First-principles data

- fluorite-type cobalt disilicide (Fm-3m): GGA-PBE N(E) within ~0.4 eV of E<sub>F</sub> 0.326 states/eV per atom
- Ag1 Pt2 Zn1 (P4/mmm), Au<sub>Ag</sub> defect, 1 in 8: optB86b-vdW N(E) within ~0.4 eV of E<sub>F</sub> 0.378 states/eV per atom
- ordered Sn<sub>0.125</sub>Ge<sub>0.875</sub> (Pmm2), Ga<sub>Sn</sub> defect, 1 in 4: GFN1-xTB (tight binding) N(E) within ~0.4 eV of E<sub>F</sub> 0.127 states/eV per atom
- ordered W<sub>0.5</sub>Mo<sub>0.5</sub>Si<sub>2</sub> (P2<sub>1</sub>/m): rSCAN N(E) within ~0.4 eV of E<sub>F</sub> 0.099 states/eV per atom
- Mo3 Se2 Te6 W1, neutral W<sub>Te</sub> defect (site 3 of 6) in a sheet, 24-atom cell: r²SCAN N(E) within ~0.4 eV of E<sub>F</sub> 0.319 states/eV per atom
- Mo1 Nb1 Se4 (Pmma): DFT-LDA (remark: doubtful) N(E) within ~0.4 eV of E<sub>F</sub> 0.494 states/eV per atom
- C5 Si4 Ta1 (R3m), N<sub>C</sub> defect (site 3 of 5), 1 in 20: r²SCAN (remark: doubtful: the average over energy may be far from the value at the Fermi level itself, and can even change the other way) N(E) within ~0.4 eV of E<sub>F</sub> 0.205 states/eV per atom
- Hf2ZrTiN4 (I4/mmm), Se substituting for N (next to 2 Hf, 2 Ti and 2 Zr), 1 in 16: GGA-PBEsol N(E) within ~0.4 eV of E<sub>F</sub> 0.368 states/eV per atom
- O8 Ti1 V3 (P2/m), P<sub>O</sub> defect (site 3 of 4), 12.5% P: GGA-PBE N(E) within ~0.4 eV of E<sub>F</sub> 0.414 states/eV per atom, spin polarization around the Fermi energy 76.63 %, M<sub>tot</sub> per cell 4.021 μB, largest local spin magnetic moment μ<sub>spin</sub> 1.232 μB
- C6 Nb3 Ta1 V2 (C2/m): GGA-PBEsol N(E) within ~0.4 eV of E<sub>F</sub> 0.412 states/eV per atom, mixing enthalpy with respect to C2/m TaNbC<sub>2</sub> and C2/m VNbC<sub>2</sub> 9.783 meV per atom
- ordered Sn<sub>0.5</sub>Ge<sub>0.5</sub> (R-3m), In<sub>Sn</sub> defect, 1 in 14: GGA-PBE N(E) within ~0.4 eV of E<sub>F</sub> 0.133 states/eV per atom
- Ge1 Mn6 Sn5 Y1 (P-6m2): GGA-PBEsol N(E) within ~0.4 eV of E<sub>F</sub> 0.571 states/eV per atom, spin polarization around the Fermi energy -10.26 %, largest local spin magnetic moment μ<sub>spin</sub> 2.222 μB